hexagonal CdHf2N (space group P63/mmc) | r²SCAN | density ρ: 11.97 g cm⁻³ | signed distance to the hull of all other phases (positive above): 9 meV atom⁻¹ | cohesive energy (E_coh): 5.66 eV atom⁻¹ | DOS(EF): 0.33 per eV per atom
tetragonal Bi2CaLa2 (space group P4/mbm) | r²SCAN | density ρ: 7.12 g cm⁻³ | signed distance to the hull of all other phases (positive above): 9 meV atom⁻¹ | cohesive energy (E_coh): 3.98 eV atom⁻¹ | DOS(EF): 0.29 per eV per atom
cubic Os3Pa (space group Pm-3m) | r2SCAN+rVV10 | density ρ: 20.18 g cm⁻³ | signed distance to the hull of all other phases (positive above): 107 meV atom⁻¹ | cohesive energy (E_coh): 8.28 eV atom⁻¹ | DOS(EF): 1.00 per eV per atom
monoclinic Br16Cl8Mo7W (space group Cm) | r2SCAN+U+rVV10 | density ρ: 4.39 g cm⁻³ | signed distance to the hull of all other phases (positive above): 38 meV atom⁻¹